First-principles data

Crystal & Space group & System & Functional & Remark & Minimum K–N interatomic distance in charge state +1 [Å] & Minimum K–N interatomic distance in charge state -1 [Å] \\
\hline
ordered Ga$_{0.125}$Al$_{0.875}$N & #8 & potassium at an interstitial site, ordered phase of the alloy & DD-RSH-CAM & this charge state isn't settled & 2.13 & 2.15 \\